First-principles data

- aqueous [HfF2(OH)2(H2O)2], octahedral, singlet: B3LYP-D4/C-PCM with 12 explicit outer waters mean bond length from Hf to F 2.040 Å, mean bond length from Hf to hydroxide 2.004 Å, mean bond length from Hf to water 2.298 Å, number of hydrogen bonds donated to the outer waters 6, number of hydrogen bonds accepted from the outer waters 5
- [HfF2(OH)3(H2O)]⁻ dissolved in water, singlet octahedral complex: B3LYP-D4/C-PCM with 12 explicit outer waters mean bond length from Hf to F 2.048 Å, mean bond length from Hf to hydroxide 2.074 Å, mean bond length from Hf to water 2.283 Å, number of hydrogen bonds donated to the outer waters 5, number of hydrogen bonds accepted from the outer waters 8